Calculated properties

With r2SCAN meta-GGA, we obtain for tetragonal ZnIn<sub>2</sub>Ga<sub>9</sub> (P4/mmm) an electrons per atom (filled shells, Ga 4s) of 1.2, a band centre from the Fermi level (filled shells, Ga 4s) of -5.63 eV, an electrons per atom (filled shells, Ga 4p) of 2.0 and a band centre from the Fermi level (filled shells, Ga 4p) of -4.05 eV.
Calculations on monoclinic SbO<sub>2</sub>F (C2/c) with r2SCAN meta-GGA yield an electrons per atom (filled shells, F 2p) of 5.6 and a band centre from the valence band top (filled shells, F 2p) of -4.59 eV.
Calculations on C10H11Cl2N3Pd (P-1) with r2SCAN+rVV10 yield an electrons per atom (filled shells, Pd 4d) of 8.8, a band centre from the valence band top (filled shells, Pd 4d) of -1.66 eV, an electrons per atom (filled shells, C 2p) of 2.8, a band centre from the valence band top (filled shells, C 2p) of -5.36 eV, an electrons per atom (filled shells, N 2p) of 3.2 and a band centre from the valence band top (filled shells, N 2p) of -5.84 eV.
With r2SCAN meta-GGA, we obtain for tetragonal Sr<sub>2</sub>InGa<sub>3</sub>Al<sub>4</sub> (P-4m2) an electrons per atom (filled shells, Ga 4p) of 2.5, a band centre from the Fermi level (filled shells, Ga 4p) of -3.06 eV, an electrons per atom (filled shells, Al 3p) of 2.2 and a band centre from the Fermi level (filled shells, Al 3p) of -3.49 eV.
With r2SCAN+rVV10, we obtain for Tl5AcSe4 (C2/m) an electrons per atom (filled shells, Tl 6s) of 1.8, a band centre from the valence band top (filled shells, Tl 6s) of -4.83 eV, an electrons per atom (filled shells, Tl 6p) of 1.1, an electrons per atom (filled shells, Ac 6d) of 1.8, an electrons per atom (filled shells, Ac 5f) of 0.5 and a band centre from the valence band top (filled shells, Ac 5f) of -2.40 eV.
Calculations on orthorhombic La<sub>7</sub>Zn<sub>3</sub>N<sub>2</sub> (Cmmm) with r2SCAN meta-GGA yield an electrons per atom (filled shells, La 5d) of 2.2, a band centre from the Fermi level (filled shells, La 5d) of -1.47 eV, an electrons per atom (filled shells, La 4f) of 0.2, a band centre from the Fermi level (filled shells, La 4f) of -1.70 eV, an electrons per atom (filled shells, Zn 3d) of 10 and a band centre from the Fermi level (filled shells, Zn 3d) of -6.75 eV.
With r2SCAN meta-GGA, we obtain for hexagonal YTi<sub>5</sub> (P-62m) an electrons per atom (filled shells, Y 4d) of 2.5, a band centre from the Fermi level (filled shells, Y 4d) of -1.53 eV, an electrons per atom (filled shells, Ti 3d) of 2.9 and a band centre from the Fermi level (filled shells, Ti 3d) of -1.16 eV.
Calculations on tetragonal Cs<sub>2</sub>RbHgH<sub>5</sub> (I4/mcm) with r2SCAN meta-GGA yield an electrons per atom (filled shells, Cs 5p) of 6.0, a band centre from the valence band top (filled shells, Cs 5p) of -8.37 eV, an electrons per atom (filled shells, Rb 4p) of 6.0, a band centre from the valence band top (filled shells, Rb 4p) of -11.31 eV, an electrons per atom (filled shells, Hg 5d) of 9.9 and a band centre from the valence band top (filled shells, Hg 5d) of -6.41 eV.
Calculations on orthorhombic La<sub>3</sub>AlGe (Fmmm) with r2SCAN meta-GGA yield an electrons per atom (filled shells, Ge 4s) of 1.3, a band centre from the Fermi level (filled shells, Ge 4s) of -8.10 eV, an electrons per atom (filled shells, Ge 4p) of 2.8 and a band centre from the Fermi level (filled shells, Ge 4p) of -1.95 eV.
Calculations on MnRhAs6 (C2/m) with r2SCAN meta-GGA yield an electrons per atom (filled shells, Mn 3d) of 5.6, a band centre from the Fermi level (filled shells, Mn 3d) of -3.16 eV, an electrons per atom (filled shells, Rh 4d) of 8.2, a band centre from the Fermi level (filled shells, Rh 4d) of -3.34 eV, an electrons per atom (filled shells, As 4s) of 1.7 and a band centre from the Fermi level (filled shells, As 4s) of -11.35 eV.
Calculations on hexagonal Mg<sub>3</sub>Ni<sub>2</sub>Ir<sub>3</sub>B (P-62m) with r2SCAN meta-GGA yield an electrons per atom (filled shells, Ni 3d) of 9.0, a band centre from the Fermi level (filled shells, Ni 3d) of -1.77 eV, an electrons per atom (filled shells, Ir 5d) of 8.3, a band centre from the Fermi level (filled shells, Ir 5d) of -2.87 eV, an electrons per atom (filled shells, B 2p) of 2.7 and a band centre from the Fermi level (filled shells, B 2p) of -4.97 eV.
With r2SCAN meta-GGA, we obtain for tetragonal Sm<sub>4</sub>Si<sub>2</sub>O<sub>7</sub>S<sub>3</sub> (I4<sub>1</sub>/amd) an electrons per atom (filled shells, Sm 5d) of 1.4, a band centre from the valence band top (filled shells, Sm 5d) of -3.72 eV, an electrons per atom (filled shells, Si 3p) of 0.9, a band centre from the valence band top (filled shells, Si 3p) of -6.07 eV, an electrons per atom (filled shells, O 2p) of 5.0 and a band centre from the valence band top (filled shells, O 2p) of -4.44 eV.
Calculations on tetragonal GdFeSi (P4/nmm) with r2SCAN meta-GGA yield an electrons per atom (filled shells, Si 3p) of 3.1 and a band centre from the Fermi level (filled shells, Si 3p) of -2.89 eV.
Calculations on Ca4BiO(PO4)3 (P21/m) with r2SCAN meta-GGA yield an electrons per atom (filled shells, Bi 6s) of 1.9, a band centre from the valence band top (filled shells, Bi 6s) of -7.88 eV, an electrons per atom (filled shells, Bi 6p) of 1.3, a band centre from the valence band top (filled shells, Bi 6p) of -3.70 eV, an electrons per atom (filled shells, P 3p) of 1.0 and a band centre from the valence band top (filled shells, P 3p) of -5.56 eV.
Calculations on Sr2CeCu2S5 (C2/m) with r2SCAN meta-GGA yield an electrons per atom (filled shells, Ce 5d) of 2.2, an electrons per atom (filled shells, Ce 4f) of 1.0, a band centre from the valence band top (filled shells, Ce 4f) of -1.26 eV, an electrons per atom (filled shells, Cu 3d) of 9.7, a band centre from the valence band top (filled shells, Cu 3d) of -2.04 eV and an electrons per atom (filled shells, S 3p) of 5.0.
Calculations on Rb2FePu3O12 (C2/m) with r2SCAN+U yield an electrons per atom (filled shells, Pu 5f) of 4.8, a band centre from the valence band top (filled shells, Pu 5f) of -2.04 eV, an electrons per atom (filled shells, O 2p) of 4.5 and a band centre from the valence band top (filled shells, O 2p) of -2.66 eV.